Computed values

## tetragonal Ca2RuZnN (No. 123)
DFT-r2SCAN results
average Ca Bader charge: 1.36 e
average Ru Bader charge: -0.36 e
average Zn Bader charge: -0.89 e
average N Bader charge: -1.46 e

## triclinic C10H21NO7Zn (No. 2)
r²SCAN+rVV10 results
average N Bader charge: -1.11 e
average H Bader charge: 0.13 e
average Zn Bader charge: 1.36 e
average C Bader charge: 0.57 e
average O Bader charge: -1.24 e

## tetragonal Mn3In4Cl10 (No. 139)
r²SCAN+U+rVV10 results
average Mn Bader charge: 1.46 e
average In Bader charge: 0.84 e
average Cl Bader charge: -0.77 e

## monoclinic KCd4V3O12 (No. 9)
DFT-r2SCAN results
average K Bader charge: 0.87 e
average Cd Bader charge: 1.40 e
average V Bader charge: 2.26 e
average O Bader charge: -1.10 e

## hexagonal Sc5MgGa3 (No. 193)
DFT-r2SCAN results
average Sc Bader charge: 1.28 e
average Ga Bader charge: -2.51 e

## orthorhombic C4H8BrNO2 (No. 19)
r²SCAN+rVV10 results
average C Bader charge: 0.60 e
average H Bader charge: 0.23 e
average O Bader charge: -1.19 e
average N Bader charge: -1.14 e
average Br Bader charge: -0.72 e

## LuWO4Cl (P-1)
DFT-r2SCAN results
average Lu Bader charge: 2.29 e
average W Bader charge: 3.01 e
average O Bader charge: -1.14 e
average Cl Bader charge: -0.75 e

## NaSeBr4 (P-1)
r²SCAN+rVV10 results
average Na Bader charge: 0.87 e
average Se Bader charge: 0.67 e
average Br Bader charge: -0.39 e

## monoclinic La6Ir2C (No. 14)
DFT-r2SCAN results
average La Bader charge: 1.07 e
average Ir Bader charge: -2.26 e
average C Bader charge: -1.93 e

## monoclinic SrPbCdO2Br2 (No. 8)
DFT-r2SCAN results
average Sr Bader charge: 1.61 e
average Pb Bader charge: 1.29 e
average Cd Bader charge: 1.15 e
average O Bader charge: -1.28 e
average Br Bader charge: -0.74 e

## monoclinic Ba3Al2Si4 (No. 12)
DFT-r2SCAN results
average Ba Bader charge: 1.17 e
average Al Bader charge: 1.57 e
average Si Bader charge: -1.66 e

## rhombohedral Ca2NiAl3 (No. 166)
DFT-r2SCAN results
average Ca Bader charge: 1.27 e
average Ni Bader charge: -1.33 e
average Al Bader charge: -0.40 e